At the r2SCAN+rVV10 level, As3 P1 Te3 Y8 (R-3m) shows a field gradient Vzz (Te) of -2.00 ×10²¹ V/m² and a field gradient's asymmetry (Te) of 0.40. According to r2SCAN+rVV10, potassium strontium gallium bromide (K2SrGaBr5) (Cmc21) has a field gradient Vzz (Sr) of 2.02 ×10²¹ V/m², a field gradient's asymmetry (Sr) of 0.70, a quadrupole coupling size (Sr) of 14.9 MHz, a highest NQR line (Sr) of 2.38 MHz, a field gradient Vzz (Ga) of -3.75 ×10²¹ V/m² and a field gradient's asymmetry (Ga) of 0.24.